Calculated properties

N_O in amorphous In-Ga oxide (In:Ga = 1:2), O site, d(Ga–O) = 1.94, 1.97 Å and d(In–O) = 2.19 Å in the defect-free cell; DFT-HSE06 (remark: a learned potential made the glass; not checked against measurements, and a related check on crystals missed; one site in one model); energy of the oxygen vacancy filling reaction with half a molecule of N2 (defect charge 0 unfilled and -1 filled, Fermi level at the conduction band minimum, negative if favoured): 0.22 eV; energy of the oxygen vacancy filling reaction with half a molecule of N2 (defect charge +2 unfilled and -1 filled, Fermi level at the conduction band minimum, negative if favoured): 0.95 eV